compound	space group	method	remark	result
Al5CuPdSr	Imm2	r2SCAN	-	N_4d(EF) of Sr in states/(eV·Sr atom) 0.28; N_4d(EF) of Pd in states/(eV·Pd atom) 0.13; N_3d(EF) of Cu in states/(eV·Cu atom) 0.064; N_3p(EF) of Al in states/(eV·Al atom) 0.24
InVSc2N	P4/mmm	r2SCAN	-	L* (CIELAB colour) 77; redness (a*) -3; colour coordinate b* 8; chroma C* 9
Na4NiTeO6	P-1	r²SCAN+U	-	Ni-site Vzz 1.40 ×10²¹ V/m²; (Vxx − Vyy)/Vzz at the Ni site 0.50; magnitude of CQ(Ni) 5.48 MHz; highest ν_NQR(Ni) 2.85 MHz; Te-site Vzz -2.82 ×10²¹ V/m²; (Vxx − Vyy)/Vzz at the Te site 0.34
GaCoSe3	Pnma	r²SCAN shifted to the HSE06 gap	-	n(0) 3.09; ε_inf 9.52; refractive index at a wavelength of 589 nm 4.01; zero-frequency electronic birefringence Δn(0) 0.238; Δn at 589 nm 0.602; threshold energy for direct absorption of 1 per micrometer 1.74 eV
BaSrAl2	Cmcm	r²SCAN+rVV10	elastically unstable	elastic tensor component C44 -2.0 GPa; elastic tensor component C55 29.1 GPa; elastic tensor component C66 8.2 GPa
RuMnVSi	F-43m	r2SCAN	-	imaginary part of the dielectric constant due to interband transitions at 0.5 eV 0.36; imaginary part of the dielectric constant due to interband transitions at 0.75 eV 0.75; imaginary part of the dielectric constant due to interband transitions at 1 eV 1.7; imaginary part of the dielectric constant due to interband transitions at 1.25 eV 5.7; imaginary part of the dielectric constant due to interband transitions at 1.5 eV 23; imaginary part of the dielectric constant due to interband transitions at 2 eV 48
Ba2TmCu3O7	Pmmm	r2SCAN	4f levels left out	calculated bandgap energy 0.00 eV
PdNb2Ta2	Fmmm	r2SCAN	-	imaginary part of the dielectric constant due to interband transitions at 3 eV 15; imaginary part of the dielectric constant due to interband transitions at 5 eV 14